Computed values

crystal  space group  case  method  result
MgGa2SnN4  Pmn2_1, no. 31  wavelength: 248  HSE06 with independent particles, at long wavelengths  long-wave refractive index by independent particles on HSE06's bands 2.21; long-wave birefringence by independent particles on HSE06's bands 0.025
ZnAlAsSe  Pmn21  -  HSE06 hybrid DFT  theoretical least direct gap 2.55 eV
Cs2HfTe3O12  R-3m  -  r2SCAN meta-GGA  lattice thermal conductivity along a at 300 K by the Boltzmann equation in r2SCAN 5.08 W/(m K); lattice thermal conductivity along b at 300 K by the Boltzmann equation in r2SCAN 5.08 W/(m K); lattice thermal conductivity along c at 300 K by the Boltzmann equation in r2SCAN 4.89 W/(m K); free path beyond which half of the heat is carried at 300 K by the Boltzmann equation in r2SCAN 23.6 nm; mean lattice thermal conductivity with one isotope of each element at 300 K by the Boltzmann equation in r2SCAN 5.05 W/(m K); share of the heat-carrying phonons' scattering that is by four-phonon collisions at 300 K by the Boltzmann equation in r2SCAN 15.3 %
Hg3CdTe4  P-43m, no. 215  -  Boltzmann equation in r2SCAN  share of the lattice thermal conductivity that is tunnelling between modes at 300 K by the Boltzmann equation in r2SCAN 10.84 %; mean width of the phonons, as a share of their frequency, at 300 K by the Boltzmann equation in r2SCAN 6.43 %